RuIr6Cu (P4/mmm, no. 123) was studied in r²SCAN, where its unscreened Drude ħω_p equals 5.82 eV, its lowest bare plasma energy over all polarisations equals 4.79 eV, its LSPR quality factor −ε′/ε″ (λ = 633 nm) equals 0.77, its solar absorptance of an opaque sample equals 22 %, its VLT (10 nm film) equals 9 % and its hyperbolic bandwidth equals 0.00 eV.
Within r²SCAN, Au2Al (Pnma, no. 62) is found to have an unscreened Drude ħω_p of 6.04 eV, a lowest bare plasma energy over all polarisations of 4.92 eV, a LSPR quality factor −ε′/ε″ (λ = 633 nm) of 0.39, a solar absorptance of an opaque sample of 31 %, a VLT (10 nm film) of 17 % and a hyperbolic bandwidth of 0.00 eV.
Within r²SCAN, Nb6C3N (R3) is found to have an unscreened Drude ħω_p of 3.27 eV, a lowest bare plasma energy over all polarisations of 3.02 eV, a lowest plasmon excitation energy of 19.77 eV, a solar absorptance of an opaque sample of 43 %, a VLT (10 nm film) of 19 % and a hyperbolic bandwidth of 0.00 eV.
Within r²SCAN, La3RhGa3Sn2 (P-62m) is found to have an unscreened Drude ħω_p of 2.78 eV, a lowest bare plasma energy over all polarisations of 2.42 eV, a lowest plasmon excitation energy of 13.24 eV, a solar absorptance of an opaque sample of 47 %, a VLT (10 nm film) of 22 % and a hyperbolic bandwidth of 0.00 eV.
Within r²SCAN, RhPt (R-3m, no. 166) is found to have an unscreened Drude ħω_p of 8.78 eV, a lowest bare plasma energy over all polarisations of 8.58 eV, a LSPR quality factor −ε′/ε″ (λ = 633 nm) of 1.4, a solar absorptance of an opaque sample of 16 %, a VLT (10 nm film) of 13 % and a hyperbolic bandwidth of 0.00 eV.
Within r²SCAN, NiCu2Al2 (C2/c, no. 15) is found to have an unscreened Drude ħω_p of 6.11 eV, a lowest bare plasma energy over all polarisations of 5.26 eV, a lowest plasmon excitation energy of 17.10 eV, a solar absorptance of an opaque sample of 37 %, a VLT (10 nm film) of 29 % and a hyperbolic bandwidth of 0.00 eV.
CoSnSe3 (P21/m, no. 11) was studied in r2SCAN+rVV10, where its unscreened Drude ħω_p equals 1.78 eV, its lowest bare plasma energy over all polarisations equals 1.10 eV, its lowest plasmon excitation energy equals 19.12 eV, its solar absorptance of an opaque sample equals 53 %, its VLT (10 nm film) equals 27 % and its hyperbolic bandwidth equals 0.07 eV.
Zr4Ni3As8 (P-4m2) was studied in r²SCAN, where its unscreened Drude ħω_p equals 4.01 eV, its lowest bare plasma energy over all polarisations equals 1.95 eV, its lowest plasmon excitation energy equals 18.99 eV, its LSPR quality factor −ε′/ε″ (λ = 633 nm) equals 0.16, its solar absorptance of an opaque sample equals 39 % and its VLT (10 nm film) equals 22 %.
Y3HfIr4 (P4/mmm, no. 123) was studied in r²SCAN, where its unscreened Drude ħω_p equals 4.18 eV, its lowest bare plasma energy over all polarisations equals 3.26 eV, its lowest plasmon excitation energy equals 13.20 eV, its LSPR quality factor −ε′/ε″ (λ = 633 nm) equals 0.50, its solar absorptance of an opaque sample equals 39 % and its VLT (10 nm film) equals 41 %.
Sr2Pt3AuGe4 (P-4m2, no. 115) was studied in r²SCAN, where its unscreened Drude ħω_p equals 4.76 eV, its lowest bare plasma energy over all polarisations equals 2.92 eV, its lowest plasmon excitation energy equals 13.73 eV, its LSPR quality factor −ε′/ε″ (λ = 633 nm) equals 0.70, its solar absorptance of an opaque sample equals 36 % and its VLT (10 nm film) equals 37 %.
SrCu3Ge2 (C2/m, no. 12) was studied in r²SCAN, where its unscreened Drude ħω_p equals 4.41 eV, its lowest bare plasma energy over all polarisations equals 3.03 eV, its lowest plasmon excitation energy equals 14.29 eV, its LSPR quality factor −ε′/ε″ (λ = 633 nm) equals 0.25, its solar absorptance of an opaque sample equals 42 % and its VLT (10 nm film) equals 35 %.
La2VAgN (P4/mmm, no. 123) was studied in r²SCAN, where its unscreened Drude ħω_p equals 3.69 eV, its lowest bare plasma energy over all polarisations equals 3.63 eV, its lowest plasmon excitation energy equals 11.31 eV, its LSPR quality factor −ε′/ε″ (λ = 633 nm) equals 0.04, its solar absorptance of an opaque sample equals 48 % and its VLT (10 nm film) equals 31 %.
Na4MgIn3 (P-4m2, no. 115) was studied in r²SCAN, where its unscreened Drude ħω_p equals 3.92 eV, its lowest bare plasma energy over all polarisations equals 3.79 eV, its lowest plasmon excitation energy equals 10.11 eV, its LSPR quality factor −ε′/ε″ (λ = 633 nm) equals 0.36, its solar absorptance of an opaque sample equals 38 % and its VLT (10 nm film) equals 16 %.
Within r2SCAN+rVV10, Bi3AuSe2 (P-3m1, no. 164) is found to have an unscreened Drude ħω_p of 3.17 eV, a lowest bare plasma energy over all polarisations of 1.50 eV, a lowest plasmon excitation energy of 7.69 eV, a LSPR quality factor −ε′/ε″ (λ = 633 nm) of 0.29, a solar absorptance of an opaque sample of 32 % and a VLT (10 nm film) of 13 %.
PtAuZn (Amm2, no. 38) was studied in r²SCAN, where its unscreened Drude ħω_p equals 5.84 eV, its lowest bare plasma energy over all polarisations equals 4.57 eV, its LSPR quality factor −ε′/ε″ (λ = 633 nm) equals 0.36, its solar absorptance of an opaque sample equals 37 %, its VLT (10 nm film) equals 27 % and its hyperbolic bandwidth equals 0.00 eV.
Within r²SCAN, Zr4RhCu (P4/mmm, no. 123) is found to have an unscreened Drude ħω_p of 3.65 eV, a lowest bare plasma energy over all polarisations of 2.85 eV, a lowest plasmon excitation energy of 13.20 eV, a solar absorptance of an opaque sample of 39 %, a VLT (10 nm film) of 18 % and a hyperbolic bandwidth of 0.00 eV.